First-principles data

crystal	space group	system	functional	remark	⁵⁵Mn isotropic hyperfine coupling constant [MHz]	uniaxial hyperfine parameter b of manganese-55 (defined by A∥ = a + 2b) [MHz]
wurtzite GaN	P63mc	Mn on Ga's site next to Si on Ga's site, charge +1, spin 2, about Cs symmetry, nucleus: Mn with 4 N at 1.94 to 2.09 Å, part of the defect and with the most spin	hybrid DFT (HSE06)	transition-metal guests' couplings missed their lab check; the orbital term is left out, and may be large	-92.7	21.0